Simulation summary

gas-phase reaction CFClBr₂⁻ → CClBr₂ + F⁻
functional: ωB97M-V//ωB97X-D3(BJ)
remark: not checked against measurements
energy of dissociation at 0 K: 2.43 eV

monoclinic HfO2 in P21/c, Fe on Hf's site, net spin 5 μB at charge -1 and 4 μB at charge -2
functional: DFT-r2SCAN
remark: this method missed its lab check
(-/2-) defect level above the top of the valence band: 3.12 eV
(-/2-) defect level below the bottom of the conduction band: 1.47 eV

oxygen vacancy in amorphous In–Ga–Zn–O (In:Ga:Zn = 2:1:2), structure 3, 161 atoms per cell
functional: HSE06 + transition-state theory with r2SCAN prefactors
remark: a learned potential made the glass; not checked against measurements
log₁₀(D / cm² s⁻¹) at 100 °C for EF = E_CBM, including trapping at q = 0: -20.0
log₁₀(D / cm² s⁻¹) at 200 °C for EF = E_CBM, including trapping at q = 0: -16.1
log₁₀(D / cm² s⁻¹) at 300 °C for EF = E_CBM, including trapping at q = 0: -13.6
log₁₀(D / cm² s⁻¹) at 400 °C for EF = E_CBM, including trapping at q = 0: -11.9

gas-phase reaction [La(OEt)3]2 → 2 La(OEt)3
functional: a collision-limit estimate on r2SCAN-D4//PBE0-D3(BJ)
remark: not checked against measurements
upper bound on log10(k∞/s⁻¹) at 200 °C: -0.4
upper bound on log10(k∞/s⁻¹) at 300 °C: 3.6
upper bound on log10(k∞/s⁻¹) at 400 °C: 6.4